Computed values

compound; space group; theory; ω_p [eV]; √⟨v_F²⟩ [×10⁵ m/s]; resistivity–mean free path product (ρλ) [×10⁻¹⁶ Ω m²]; smallest principal plasma frequency [eV]; Drude plasma energy (maximum over directions) [eV]; resistivity scaling figure of merit ρλ for the best axis [×10⁻¹⁶ Ω m²]
Sr3Zn4; Immm; r2SCAN; 4.00; 4.34; 15.7; 3.39; 4.52; 13.2
TiTaMo4; Cmmm; r2SCAN; 6.28; 6.86; 8.87; 4.87; 6.97; 7.28